Computed values

Q: What does PBEsol on HSE06 geometries give for yttrium substituting for hafnium adjacent to the oxygen vacancy (Y_{Hf}–V_{O}) in monoclinic HfO2 in #14 (charge 0, spin 1/2, on the O site with 3 Hf at a mean 2.08 Å, about C1 symmetry, nucleus: O with 3 Hf at 2.05 to 2.11 Å, 2.11 Å from the atom with the most spin) (remark: the sign means little, as η is near 1)?
A: The quadrupole coupling eQVzz/h of ¹⁷O is 1.09 MHz.

Q: What does r2SCAN on HSE06 geometries give for Hf on Si's site next to interstitial O in α-quartz SiO2 in P3221 (charge -1, spin 1/2, about C1 symmetry, nucleus: O with 2 Si at 1.59 to 1.61 Å, 2.61 Å from the atom with the most spin)?
A: The quadrupole coupling eQVzz/h of ¹⁷O is -5.45 MHz and the net spin on the atom (in its Voronoi cell) is 0.019 electrons.